First-principles data

r2SCAN with HSE06 band edges run on monoclinic Bi3In5S12 [C2/m, monoclinic], bismuth-on-indium antisite defect, lattice site 2a (0 0 0), growth environment most favourable for its incorporation finished: formation energy with Fermi level in mid gap = 0.33 eV
r2SCAN with HSE06 band edges run on MgCrO4 [Cmcm], interstitial O, in equilibrium with the phases into which the crystal would decompose finished: formation energy with Fermi level in mid gap = 2.76 eV
r2SCAN with HSE06 band edges run on trigonal Ba3P6O6N8 [P-3, trigonal], vacant oxygen site, in equilibrium with the host's decomposition products (remark: further charges may be stable) finished: formation energy with Fermi level in mid gap = 1.03 eV
r2SCAN+rVV10 with HSE06 band edges run on CaAcAgTe3 [P21/m], F on Te's site, site 2e at 0.57 0.25 0.34, in the growth that favours it most finished: formation energy with Fermi level in mid gap = 1.84 eV
r2SCAN with HSE06 band edges run on orthorhombic Ta2Pt3Se8 [Pbam, orthorhombic], hydrogen interstitial, optimal growth conditions for forming the defect finished: formation energy with Fermi level in mid gap = 0.74 eV
r2SCAN+rVV10 with HSE06 band edges run on monoclinic AgInTeSe [Cc, monoclinic], selenium-on-tellurium antisite defect, optimal growth conditions for forming the defect finished: formation energy with Fermi level in mid gap = 0.05 eV
r2SCAN with HSE06 band edges run on inverse spinel magnesium gallate [P4122, tetragonal], vacant magnesium site, optimal growth conditions for forming the defect finished: formation energy with Fermi level in mid gap = 3.08 eV
r2SCAN with HSE06 band edges run on tetragonal MgHgZn2S4 [I-42m, tetragonal], magnesium-on-zinc antisite defect, optimal growth conditions for forming the defect finished: formation energy with Fermi level in mid gap = 0.01 eV
r2SCAN with HSE06 band edges run on stillwellite-type LaSiBO5 [P31, trigonal], silicon-on-boron antisite defect, optimal growth conditions for forming the defect finished: formation energy with Fermi level in mid gap = 0.47 eV
r2SCAN with HSE06 band edges run on CuAu-type InGaP2, tin substitutional on indium, optimal growth conditions for forming the defect finished: formation energy with Fermi level in mid gap = 0.08 eV
r2SCAN with HSE06 band edges run on monoclinic Ag2Ga2Se3S [C2, monoclinic], vacant selenium site, Wyckoff 4c, x = 0.24, y = 0.24, z = 0.27, in the chemical potential limit that most favors the defect finished: formation energy with Fermi level in mid gap = 1.63 eV
r2SCAN with HSE06 band edges run on CdZn4Se5 [I-4m2], Fe on Zn's site, site 4e at 0 0 0.39, in the growth that favours it most finished: formation energy with Fermi level in mid gap = 0.29 eV